When Ba2TlSbO6 (R-3) is calculated with DFT (PBEsol) (remark: without LO-TO splitting), the top optical phonon is 670 cm⁻¹.
We ran MACE-MPA-0 (machine-learned potential) on Fe5Ni6Ge (C2/m) (remark: without LO-TO splitting) and found that its top optical phonon is 253 cm⁻¹.
We ran MACE-MPA-0 (machine-learned potential) on BePb4S5 (R-3m) (remark: without LO-TO splitting) and found that its top optical phonon is 280 cm⁻¹.
When Fe3Pt (P2/m) is calculated with BEEF-vdW (remark: without LO-TO splitting), the top optical phonon is 267 cm⁻¹.
We ran DFT (PBEsol) on Cs2TeCl4Br2 (I4/mmm) (remark: without LO-TO splitting) and found that its top optical phonon is 263 cm⁻¹.
We ran PET-OMat-S (machine-learned potential) on Ta3Fe5 (Cmmm) (remark: without LO-TO splitting) and found that its top optical phonon is 257 cm⁻¹.
We ran r²SCAN+D3(BJ) on C4H10N2S4 (P21/c) (at 2 GPa) (remark: without LO-TO splitting) and found that its top optical phonon is 3425 cm⁻¹.
We ran DFT (PBEsol) on Ba2AuO2F (R-3m) (remark: without LO-TO splitting) and found that its top optical phonon is 593 cm⁻¹.
We ran MACE-MPA-0 (machine-learned potential) on Ta4CrC4 (I4/m) (remark: without LO-TO splitting) and found that its top optical phonon is 702 cm⁻¹.
We ran DFT (PBEsol) on Pt2Cu2Zn (R-3m) (remark: without LO-TO splitting) and found that its top optical phonon is 245 cm⁻¹.
We ran rVV10 on P4SO6 (P21/c) (remark: without LO-TO splitting) and found that its top optical phonon is 895 cm⁻¹.
We ran MACE-MPA-0 (machine-learned potential) on PdRu5Ge3 (Amm2) (remark: without LO-TO splitting) and found that its top optical phonon is 287 cm⁻¹.
We ran MACE-MPA-0 (machine-learned potential) on Pu2O2S (P-3m1) (+0.8% uniaxial strain along [0001]) (remark: without LO-TO splitting) and found that its top optical phonon is 347 cm⁻¹.
When Zr2Cd3Ga (Fmmm) is calculated with MACE-MPA-0 (machine-learned potential) (remark: without LO-TO splitting), the top optical phonon is 212 cm⁻¹.
We ran PET-MAD-S 1.6 (machine-learned potential) on rubidium hydrogen selenide (P21/m) (remark: without LO-TO splitting) and found that its top optical phonon is 2377 cm⁻¹.
We ran DFT (PBEsol) on Na3SiTe3 (C2/m) (remark: without LO-TO splitting) and found that its top optical phonon is 482 cm⁻¹.
When MgTaPd6 (P4/mmm) is calculated with r2SCAN meta-GGA (remark: without LO-TO splitting), the top optical phonon is 246 cm⁻¹.
We ran MACE-MPA-0 (machine-learned potential) on PdNi5B2 (Immm) (remark: without LO-TO splitting) and found that its top optical phonon is 549 cm⁻¹.
When In2AlAs3 (I4/mmm) is calculated with DFT (PBEsol) (remark: without LO-TO splitting), the top optical phonon is 238 cm⁻¹.
When MnFeF6 (R-3) is calculated with DFT (PBEsol) (remark: not the ground state; without LO-TO splitting), the top optical phonon is 525 cm⁻¹.
When Sr4AuCd3 (Pmm2) is calculated with SevenNet-0 (machine-learned potential) (remark: without LO-TO splitting), the top optical phonon is 99 cm⁻¹.
When CuMg2GaTe4 (I-42m) is calculated with MACE-MPA-0 (machine-learned potential) (remark: without LO-TO splitting), the top optical phonon is 254 cm⁻¹.
When SrLi2Ni (Cmcm) is calculated with HSE06 hybrid DFT (remark: without LO-TO splitting), the top optical phonon is 361 cm⁻¹.
We ran r²SCAN+D3(BJ) on C5H11NO2 (P21/c) (at 2 GPa) (remark: without LO-TO splitting) and found that its top optical phonon is 3564 cm⁻¹.
When Al2Mo5 (C2/m) is calculated with PET-OMAD-S (machine-learned potential) (remark: without LO-TO splitting), the top optical phonon is 337 cm⁻¹.
We ran DFT (PBEsol) on In6N4PAs (P3m1) (remark: without LO-TO splitting) and found that its top optical phonon is 529 cm⁻¹.
When Cs4MoS4 (P-43m) is calculated with DFT (PBEsol) (remark: without LO-TO splitting), the top optical phonon is 362 cm⁻¹.
When Ge4Sn2STe5 (P3m1) is calculated with MACE-MPA-0 (machine-learned potential) (remark: without LO-TO splitting), the top optical phonon is 207 cm⁻¹.
When C7H7N5O2S (P-1) (at 6 GPa) is calculated with rVV10 (remark: without LO-TO splitting), the top optical phonon is 3476 cm⁻¹.
When Nd2Ni4AlSi3 (P-4m2) is calculated with PET-OMat-S (machine-learned potential) (remark: without LO-TO splitting), the top optical phonon is 323 cm⁻¹.
We ran MACE-MPA-0 (machine-learned potential) on Lu2O2Cl5 (Cmmm) (remark: without LO-TO splitting) and found that its top optical phonon is 443 cm⁻¹.
We ran DFT (PBEsol) on Fe5Ga4Si (P4/mmm) (remark: without LO-TO splitting) and found that its top optical phonon is 362 cm⁻¹.